Calculations on aluminum incorporated on the gallium sublattice next to interstitial oxygen (Al(Ga)–O(i)) in β-gallium sesquioxide (space group C2/m, #12) (charge -2, on the Ga site with 6 O at 1.94 to 2.08 Å, atom: Ga with 5 O at 1.85 to 2.06 Å, 2.1 Å from the defect) with r²SCAN yield a ground-state Bader charge of Ga of 1.94 e and a Ga Bader charge variation ΔQ with respect to the perfect lattice of 0.03 e.

With r²SCAN, we obtain for magnesium incorporated on the gallium sublattice (MgGa) in ZB gallium monoarsenide (charge -1, atom: Ga with 4 As at 2.42 to 2.47 Å, 4.0 Å from the defect) a ground-state Bader charge of Ga of 0.67 e and a Ga Bader charge variation ΔQ with respect to the perfect lattice of 0.00 e.

Calculations on interstitial gallium (Ga(i)) in monoclinic InGaZnO4 (indium gallium zinc oxide) (space group P2/m, #10) (Ga and Zn ordered in rows, charge +3, atom: Ga with 5 O at 1.86 to 2.05 Å and 1 Zn at 2.61 Å, part of the defect) with r²SCAN (remark: metastable, as the same atoms form a lower defect) yield a ground-state Bader charge of Ga of 1.92 e and a Ga Bader charge variation ΔQ with respect to the perfect lattice of -0.01 e.

Calculations on gallium interstitial in amorphous Si3N4 (charge 0, mean over cells' lowest sites) with r²SCAN (remark: a learned potential made the glass; the guest binds to a flaw of the glass in some cells; charge or spin leaves the guest in some cells) yield a net Bader charge of Ga of 0.98 e and a N↑ − N↓ of 1 Bohr magnetons.